DFT-PBEsol predicts that the Si_O defect (site 1 of 3) in orthorhombic ditantalum pentoxide (Ta2O5) in Pmmn, no. 59 (10% Si substitution) (remark: doubtful) has a total spin moment ms of the cell of 0.466 Bohr magnetons and a largest atomic spin magnetic moment of 0.177 Bohr magnetons.